## Sc₂PdGa₂ [C2/m]
DFT-r2SCAN results
occupation n_3d per Sc atom: 1.7
centre of gravity of the occupied Sc 3d states with respect to the Fermi energy: -1.62 eV
occupation n_4d per Pd atom: 9.2
centre of gravity of the occupied Pd 4d states with respect to the Fermi energy: -3.61 eV
occupation n_4s per Ga atom: 1.2
centre of gravity of the occupied Ga 4s states with respect to the Fermi energy: -6.50 eV

## Nb₅Mo₄Ru [P4/mmm]
DFT-r2SCAN results
hyperbolic bandwidth: 0.00 eV
⟨ε2^inter⟩ (800–2500 nm): 53

## Rb2WF8 [Imm2]
DFT-r2SCAN results
mean Bader effective charge QB of Rb: 0.93 e
mean Bader effective charge QB of W: 3.49 e
mean Bader effective charge QB of F: -0.67 e

## Y₂PtAl₆Ge₄ [R-3m]
DFT-r2SCAN results
⟨ε2^inter⟩ (800–2500 nm): 16

## Ta₃In [P4/mmm]
DFT-r2SCAN results
computed Eg: 0.00 eV

## Mn₂Rh₆B [Fm-3m]
DFT-r2SCAN results
colour parameter L*: 82
a* (CIELAB colour): 2
CIELAB b* (+ yellow, − blue): 3
chroma (C*ab): 3

## C2H4N5NaO6 [C2/c]
r²SCAN+rVV10 results
heat of formation: -0.52 eV/atom

## NH3BH3 [Pmn21]
r²SCAN+rVV10 results
occupation n_2p per N atom: 4.2
band center ε_2p − E_VBM of occupied N states: -5.88 eV
occupation n_1s per H atom: 0.7
band center ε_1s − E_VBM of occupied H states: -3.28 eV
occupation n_2p per B atom: 2.5
band center ε_2p − E_VBM of occupied B states: -1.17 eV

## AcPaS4 [P4/mmm]
DFT-HSE06 results
computed Eg: 1.33 eV

## FePSe [P2₁/c]
r²SCAN shifted to the HSE06 gap results
refractive index in the long-wavelength limit: 3.82
optical permittivity ε_opt: 14.6
n(589 nm): 4.71
long-wavelength Δn: 0.148
birefringence (λ = 589 nm): 0.599
photon energy at which the direct absorption coefficient reaches 1 μm⁻¹: 2.16 eV

## Mg₃CuAu₆ [P2₁/m]
DFT-r2SCAN results
DOS(EF) (with SOC): 0.27 per eV per atom

## KGe₂N₃ [Cmc2₁]
DFT-r2SCAN results
n-type DOS effective mass: 0.26 mₑ
NC (300 K): 3.3e+18 per cm³
energy separation to the next conduction band: 1.73 eV
effective mass of holes: 1.5 mₑ
hole DOS effective mass: 2.6 mₑ
valence band effective density of states Nv at 300 K: 1e+20 per cm³

## NbVRh₂ [P4/mmm]
DFT-r2SCAN results
V quadrupolar coupling constant CQ (absolute value): 2.24 MHz
V NQR frequency ν_NQR (highest line): 0.478 MHz
electric field gradient Vzz at Rh: 2.64 ×10²¹ V/m²
quadrupole asymmetry parameter for rhodium: 0.07

## Cs2SrP4O12 [I-4]
r²SCAN shifted to the HSE06 gap results
photon energy at which the direct absorption coefficient reaches 1 μm⁻¹: 8.21 eV
computed onset–gap separation (E_onset − E_gap): 0.74 eV
photon energy at which the direct absorption coefficient reaches 10 μm⁻¹: 9.09 eV
coefficient of direct absorption for 589 nm light: 0.00 per μm
limiting efficiency of a 0.5-micrometre-thick solar cell based on the direct absorption spectrum: 0.0 %

## ZnVTeO₆ [C2/c]
r²SCAN shifted to the HSE06 gap results
photon energy at which the direct absorption coefficient reaches 1 μm⁻¹: 2.90 eV
computed onset–gap separation (E_onset − E_gap): 0.15 eV
photon energy at which the direct absorption coefficient reaches 10 μm⁻¹: 2.95 eV
coefficient of direct absorption for 589 nm light: 0.00 per μm
limiting efficiency of a 0.5-micrometre-thick solar cell based on the direct absorption spectrum: 4.9 %

## Li₂SmSbSe₄ [P2/m]
DFT-r2SCAN results
n-type DOS effective mass: 0.60 mₑ
NC (300 K): 1.2e+19 per cm³
energy separation to the next conduction band: 0.58 eV
effective mass of holes: 0.32 mₑ
hole DOS effective mass: 0.39 mₑ
valence band effective density of states Nv at 300 K: 6.1e+18 per cm³

## Zr₂NbMoC₄ [R3m]
DFT-r2SCAN results
volume-normalised absorption cross-section of a small spherical particle in water over 400–700 nm: 14 μm²/μm³
volume-normalised absorption cross-section of a small spherical particle in water over 700–1350 nm: 4.8 μm²/μm³

## CsYPuI₆ [P312]
r²SCAN+rVV10 results
average electron effective mass: 6.10 mₑ

## Ba2In2Bi5 [P4/mmm]
r²SCAN+rVV10 results
shortest In–In distance: 2.76 Å
minimum indium–bismuth bond distance d_min: 3.07 Å
minimum barium–bismuth bond distance d_min: 3.62 Å
minimum barium–indium bond distance d_min: 3.87 Å

## CuMn₂Te₄ [Fd-3m]
r²SCAN+rVV10 results
Bader volume averaged over Cu sites: 16.7 Å^3
Bader volume averaged over Mn sites: 12.6 Å^3
Bader volume averaged over Te sites: 33.9 Å^3

## SrBi₂Cu₂O₄Se₂ [I4/mmm]
r²SCAN+rVV10 results
volume-normalised absorption cross-section of a small spherical particle in water over 400–700 nm: 7.0 μm²/μm³
volume-normalised absorption cross-section of a small spherical particle in water over 700–1350 nm: 18 μm²/μm³

## Ti₅NbAl₄ [P4/mmm]
DFT-r2SCAN results
net magnetic moment μ: 0.10 μB per atom

## CuHg2GaS4 [I-4]
DFT-r2SCAN results
average electron effective mass: 0.06 mₑ

## Y₃TaPd₁₂ [P4/mmm]
DFT-r2SCAN results
DOS(EF) (with SOC): 0.18 per eV per atom